Simulation summary

Compound & Functional & Remark & Relative energy of substitutional B, referenced to the most stable B state there [eV] & Energy difference between interstitial B and the most stable state of B there [eV] \\
\hline
B diffusion along the Σ13 (431)[-111] STGB in bcc Mo & RPBE & the same calculation in r2SCAN missed its lab check & 1.09 & 0.00 \\
B diffusion along the Σ13 (510)[001] STGB in bcc W & DFT (r2SCAN) & this method missed its lab check & 2.63 & 0.00 \\
B diffusion along the Σ7 (21-30)[0001] symmetric tilt grain boundary in hcp Ru & DFT-PBEsol & the same calculation in r2SCAN missed its lab check & 0.63 & 0.00 \\